Computed values

Within optB88-vdW//rev-vdW-DF2, CH$_3$C(O)CC(CH$_3$)O* → CH$_3$CCC(CH$_3$)O* + O* on Mo(110) (remark: not checked against measurements) is found to have a reaction energy (each species adsorbed separately) of -1.67 eV. Ca$_3$Al$_2$Ge$_2$ [Immm] (r2SCAN-optimized geometry with lattice parameters a < b < c) was studied in r2SCAN + Boltzmann transport with a constant mean free path (remark: this method missed its lab check; a component's sign depends on the scattering that is assumed; so anisotropic that a polycrystal's value can lie far from the mean), where its ordinary weak-field Hall coefficient at 295 K (negative if electron-like) (field along a) equals 2.42 ×10⁻¹⁰ m³/C, its ordinary weak-field Hall coefficient at 295 K (negative if electron-like) (field along b) equals 0.487 ×10⁻¹⁰ m³/C, its ordinary weak-field Hall coefficient at 295 K (negative if electron-like) (field along c) equals 4.40 ×10⁻¹⁰ m³/C and its ordinary weak-field Hall coefficient at 295 K (negative if electron-like) (averaged over directions) equals 2.43 ×10⁻¹⁰ m³/C. An O atom (bonded to 1 Ga and 2 Zn at 1.80 to 1.95 Å) in low-density amorphous structure of InGaZnO$_4$ at 5.53 grams per cubic centimetre (quenched structure 5, no defects) was studied in DFT (r2SCAN) (remark: such values missed their lab check; a learned potential made the glass), where its quadrupole coupling C_Q of ¹⁷O equals 5.10 MHz and its field-gradient asymmetry η equals 0.38. Within LAK on r2SCAN geometries, a Zn atom (neighbours O at 1.89, 2.04, 2.15, 2.19 and 2.47 Å; H at 1.78 Å; nearest metal Zn at 2.50 Å; 1.78 Å from the defect) at interstitial H (charge 0; as H on metal; nearest metals Zn at 1.8 Å, Zn at 1.8 Å, Zn at 1.8 Å, In at 2.9 Å and Zn at 3.3 Å) in amorphous In-Ga-Zn-O (In:Ga:Zn = 5:1:6) (remark: a learned potential made the glass; the structure isn't a minimum in HSE06; the isotropic part lacks core polarization; this form is never the stable one in HSE06) is found to have an isotropic ⁶⁷Zn hyperfine coupling of -17.7 MHz, a principal ⁶⁷Zn hyperfine value (smallest in size) of -4.9 MHz, a principal ⁶⁷Zn hyperfine value (middle in size) of -19.1 MHz and a principal ⁶⁷Zn hyperfine value (largest in size) of -29.0 MHz.